DFT results

Crystal & Space group & Method & Remark & Result \\
\hline
Au$_9$Pd$_3$Ca$_2$ & C222 & r2SCAN & - & mean Ca Bader volume 13.1 Å^3; mean Pd Bader volume 16.4 Å^3; mean Au Bader volume 20.8 Å^3 \\
BaRh2GaGe & I4mm & r2SCAN & - & CIELAB lightness 73; color coordinate a* 2; colour coordinate b* -2; chroma (C*$_{ab}$) 3 \\
CaGaSbO5 & C2/c & r2SCAN & elastically unstable & C11 156 GPa; C12 74.5 GPa; C13 66.5 GPa; C22 267 GPa; C23 85.7 GPa; C33 225 GPa \\
Nd$_3$Si$_2$O$_8$Cl & Pnma & r2SCAN & - & Pugh ratio (K/G) 2.29; compressional wave velocity 5.97 km/s; transverse elastic wave velocity v$_t$ 3.14 km/s; average speed of sound 3.51 km/s; Debye temperature (Θ$_D$) 426 K; minimum lattice contribution to the thermal conductivity 1.1 W/m·K \\
InYCsSe$_3$ & P2$_1$/m & r2SCAN+rVV10 & - & 5p orbital population per Cs atom (occupied states) 6.0; band center ε_5p − E$_F$ of occupied Cs states -8.42 eV; 4d orbital population per Y atom (occupied states) 1.8; 5s orbital population per In atom (occupied states) 1.1; band center ε_5s − E$_F$ of occupied In states -5.21 eV; 5p orbital population per In atom (occupied states) 1.7 \\
ZnTi$_5$Sb$_3$ & P6$_3$/mcm & r2SCAN & - & volume per atom 17.7 Å^3/atom \\
Al$_2$Mg$_3$La & Immm & r2SCAN & - & real part of the dielectric function at 633 nm -6.8; ε″(633 nm) 35 \\
La3SbP2 & Immm & r2SCAN+rVV10 & - & band center ε_5p − E$_F$ of occupied Sb states -1.51 eV; 3p orbital population per P atom (occupied states) 4.0; band center ε_3p − E$_F$ of occupied P states -1.71 eV \\
AlGa$_2$BaGe & Imm2 & r2SCAN & - & bulk elastic modulus 54 GPa \\
AlCo$_2$LaC & Cmcm & r2SCAN & - & net magnetic moment μ 0.00 μ_B/atom \\
Sn$_2$Ir$_3$Ba & P6/mmm & r2SCAN & - & electric field gradient (EFG) V$_{zz}$ at barium nuclei 4.93 ×10²¹ V/m²; Ba-site field-gradient asymmetry parameter 0.00; magnitude of the Ba quadrupole coupling constant 28.1 MHz; maximum barium nuclear quadrupole resonance (NQR) frequency 14.1 MHz; electric field gradient (EFG) V$_{zz}$ at tin nuclei -14.8 ×10²¹ V/m²; Sn-site field-gradient asymmetry parameter 0.00 \\
Au$_3$RhZr$_2$ & P4mm & r2SCAN & - & CIELAB lightness 75; color coordinate a* 1; colour coordinate b* -4; chroma (C*$_{ab}$) 4 \\
NpNiLi$_2$O$_6$ & P1 & r2SCAN+U & - & hole effective mass at 7° from the normal to the ac plane 1.3 m_0; effective hole mass along a direction tilted 21° from the c axis 2.8 m_0; effective hole mass along a direction 23° from the a axis 4.1 m_0 \\
ZnNi$_8$Si$_2$ & C2/m & r2SCAN & - & unscreened Drude plasma energy 4.20 eV; smallest principal value of unscreened ħω_p 3.95 eV; lowest plasmon energy 18.54 eV; LSPR quality factor −ε′/ε″ (λ = 633 nm) 0.49; α$_s$ (opaque sample) 36 %; daylight transmission at 10 nm thickness 30 % \\
Sn$_3$GaPt$_4$La$_2$ & P$\bar{4}$m2 & r2SCAN & - & ΔE$_f$ -0.99 eV per atom \\
Zn$_3$Pt$_2$NiHf$_3$ & P$\bar{6}$2m & r2SCAN & - & CIELAB lightness 80; color coordinate a* -1; colour coordinate b* 3; chroma (C*$_{ab}$) 4 \\